We ran r2SCAN on fcc Cu Σ5(210)[001] STGB (Sb on a host site at the boundary) (1 Sb atom per 0.14 nm² of GB, loaded normal to the GB at 0 K, lateral dimensions fixed, 30-site bicrystal, minimum width 3.6 Å, GB spacing 12 Å, strain relative to the clean bicrystal length, tension positive) and found that its stress along the loading direction at 18% strain is 13.4 GPa and its stress along the loading direction at 18.75% strain is 13.7 GPa.